PET-MAD-S 1.6+D3(BJ) (machine-learned potential) predicts that hexagonal lithium calcium phosphide LiCaP (space group No. 189) has a mean atomic volume of 19.0 Å³/atom. AM05 predicts that V(Ca)⁰ in trigonal calcium zinc antimonide CaZn₂Sb₂ (space group No. 164) (30 atoms/cell) has an electronic density of states near the Fermi level (within about 0.4 eV) of 0.195 states/eV per atom. PBE predicts that orthorhombic tungsten aluminum bismuth antimonide W₂Al₂BiSb (space group No. 38) has an electronic density of states near the Fermi level (within about 0.4 eV) of 0.258 states/eV per atom and an enthalpy of mixing ΔH_mix from the I4mm end members WAlBi and WAlSb of 13.62 meV per atom. PBEsol predicts that a (100)-oriented surface of tetragonal strontium zirconium titanium oxide Sr₂ZrTiO₆ (space group No. 87) (8.4 Å slab) has an IP of 6.09 eV.